DFT results

| crystal | system | method | total IAO charge of the explicit outer hydration shell [e] |
|---|---|---|---|
| [Mg(C2HO4)(H2O)4]+ (solvent: water) | octahedral, singlet, ligand bound by 2 carboxyl O, protonated at carboxyl O; ligand, in any protonation state: oxalate | ωB97M-V/SMD//B3LYP-D4 with 12 explicit outer waters | 0.43 |
| [Sc(C2H5O7P2)(H2O)4] dissolved in water | pentagonal bipyramidal, singlet, ligand bound by 3 phosphoryl O, protonated at alcohol O and phosphoryl O; ligand, in any protonation state: 1-hydroxyethane-1,1-diphosphonate | ωB97M-V/SMD//B3LYP-D4 with 12 explicit outer waters | 0.12 |
| [Zr(C4H4O5)(OH)2(H2O)2] dissolved in water | pentagonal bipyramidal, singlet, ligand bound by 1 alcohol OH and 2 carboxyl O, protonated at coordinated alcohol O; ligand, in any protonation state: L-malate | ωB97M-V/SMD//B3LYP-D4 with 12 explicit outer waters | 0.05 |
| [Pt(C2O4)(OH)(H2O)]⁻ dissolved in water | square planar, singlet, ligand bound by 2 carboxyl O; ligand, in any protonation state: oxalate | ωB97M-V/SMD//B3LYP-D4 with 12 explicit outer waters | -0.17 |
| [Co(C6H4O7)(H2O)3]⁻ dissolved in water | octahedral, singlet, ligand bound by 1 alcohol O and 2 carboxyl O; ligand, in any protonation state: citrate | ωB97M-V/SMD//B3LYP-D4 with 12 explicit outer waters | -0.15 |
| [Pt(C2H8N2)(OH)4] dissolved in water | octahedral, singlet, ligand bound by 2 amine N; ligand, in any protonation state: ethylenediamine | ωB97M-V/SMD//B3LYP-D4 with 12 explicit outer waters | -0.42 |
| [GeCl3]⁻ dissolved in water | trig. pyramidal, 2S + 1 = 1 | ωB97M-V/SMD//B3LYP-D4 with 12 explicit outer waters | -0.17 |
| [La(C2H4O7P2)(H2O)5]⁻ dissolved in water | dodecahedral, singlet, ligand bound by 3 phosphoryl O, protonated at alcohol O; ligand, in any protonation state: 1-hydroxyethane-1,1-diphosphonate | ωB97M-V/SMD//B3LYP-D4 with 12 explicit outer waters | -0.32 |
| [In(C6H4O2)3]³⁻ in aqueous solution | octahedral, singlet, ligand bound by 6 phenolic O; ligand, in any protonation state: catecholate | ωB97M-V/SMD//B3LYP-D4 with 12 explicit outer waters | -0.72 |
| aqueous [PdI(H2O)3]⁺ | square planar, singlet | ωB97M-V/SMD//B3LYP-D4 with 12 explicit outer waters | 0.43 |
| [Ce(NO3)(H2O)8]3+ in water | tricapped trigonal prismatic, singlet, ligand bound by 1 O; ligand, in any protonation state: nitrate | ωB97M-V/SMD//B3LYP-D4 with 12 explicit outer waters | 0.94 |
| [Ce(C4H4O5)(H2O)6]+ (solvent: water) | tricapped trigonal prismatic, doublet, ligand bound by 1 alcohol OH and 2 carboxyl O, protonated at coordinated alcohol O; ligand, in any protonation state: L-malate | ωB97M-V/SMD//B3LYP-D4 with 12 explicit outer waters | 0.27 |
| [Ge(C4H4O5)(OH)3]⁻ dissolved in water | trigonal bipyramidal, singlet, ligand bound by 1 alcohol O and 1 carboxyl O, protonated at carboxyl O; ligand, in any protonation state: L-malate | ωB97M-V/SMD//B3LYP-D4 with 12 explicit outer waters | -0.18 |
| dication [Ce(NO2)(H2O)7]²⁺ in water | capped square antiprismatic, doublet, ligand bound by 2 O; ligand, in any protonation state: nitrite | ωB97M-V/SMD//B3LYP-D4 with 12 explicit outer waters | 0.51 |
| [Mn(C6H5O2)(H2O)4]+ (solvent: water) | octahedral, sextet, ligand bound by 1 phenolic O and 1 phenolic OH, protonated at coordinated phenolic O; ligand, in any protonation state: catecholate | ωB97M-V/SMD//B3LYP-D4 with 12 explicit outer waters | 0.25 |
| aqueous [SbF4(OH)]²⁻ | square pyramidal, singlet | ωB97M-V/SMD//B3LYP-D4 with 12 explicit outer waters | -0.51 |